Computed values

Formula	Symmetry	expt.	Functional	Result
PdKRbO2	#44	-	r2SCAN+rVV10	net magnetic moment 0.0 μB per atom
La3CaC	#166	-	r2SCAN+rVV10	formation energy -0.1 eV per atom
ScClF2	#123	-	r2SCAN	density 2.44 g/cm³; energy above competing phases 28 meV/atom; cohesive energy 5.40 eV/atom
Lu2O3	Fddd	Lu2O3 (Ia-3): density 9.4 g/cm³ (powder)	PBE	density 8.60 g/cm³; energy above competing phases 176 meV/atom; cohesive energy 6.89 eV/atom